DFT results

1. K<sub>2</sub>Pb<sub>2</sub>AsP (R3m, no. 160): HSE06 hybrid DFT electron band mass 0.16 m_e
2. Ti<sub>4</sub>InC<sub>2</sub>O (P-6m2, no. 187): DFT (PBEsol) computed band gap E<sub>g</sub> 0.00 eV
3. CdSnAs2 (Ama2), -0.75% biaxial strain in the (001) plane: PET-MAD-S 1.6 (machine-learned potential) V/N 28.3 Å3/atom
4. Cr<sub>3</sub>B<sub>4</sub> (Immm, no. 71): rSCAN average DOS within approximately ±0.2 eV of the Fermi level 0.609 states/eV per atom